Simulation summary

InZr4Se8 (R-3m) by r2SCAN+rVV10 => states at the Fermi level 0.32 per eV per atom
Ca3NiP2 (Pnma) by r2SCAN => states at the Fermi level 0.12 per eV per atom
LaPd5Sn2 (Immm) by r2SCAN => states at the Fermi level 0.49 per eV per atom
La2PdPt2 (Immm) by r2SCAN => states at the Fermi level 0.55 per eV per atom
Ba3MgSn (P21/c) by r2SCAN => states at the Fermi level 0.59 per eV per atom
TiTaNi3 (C2/m) by r2SCAN => states at the Fermi level 0.53 per eV per atom
BaAl3Si (I4mm) by r2SCAN => states at the Fermi level 0.31 per eV per atom
Sr3MgZn3 (Cmcm) by r2SCAN => states at the Fermi level 0.68 per eV per atom
MgCu4ZnIn2 (P4/mmm) by r2SCAN => states at the Fermi level 0.19 per eV per atom
FeRhPdPt (I-4m2) by r2SCAN => states at the Fermi level 0.53 per eV per atom
Zr4IrAg (P4/mmm) by r2SCAN => states at the Fermi level 0.62 per eV per atom
La4CoRu3Si4 (P-4m2) by r2SCAN => states at the Fermi level 0.64 per eV per atom
VRh2Pt4 (C2/m) by r2SCAN => states at the Fermi level 0.97 per eV per atom
La2Pd3Zn4Al (P-4m2) by r2SCAN => states at the Fermi level 0.52 per eV per atom
Ba2InReO6 (Fm-3m) by r2SCAN => states at the Fermi level 0.45 per eV per atom
LuPu2O6 (Immm) by r2SCAN+U => states at the Fermi level 0.12 per eV per atom
Y2Pd4InSi3 (P-4m2) by r2SCAN => states at the Fermi level 0.47 per eV per atom
Zr2VB6 (P6/mmm) by r2SCAN => states at the Fermi level 0.22 per eV per atom
Nb3WS6 (P6322) by r2SCAN => states at the Fermi level 0.18 per eV per atom
Pd14CuSb (Amm2) by r2SCAN => states at the Fermi level 1.15 per eV per atom
BaRhPtIn2 (P4/nmm) by r2SCAN => states at the Fermi level 0.45 per eV per atom
Rh6PtZn (C2/m) by r2SCAN => states at the Fermi level 1.09 per eV per atom
Ni5CuGa3 (P63/mcm) by r2SCAN => states at the Fermi level 0.48 per eV per atom
YScGa (Pnma) by r2SCAN => states at the Fermi level 0.57 per eV per atom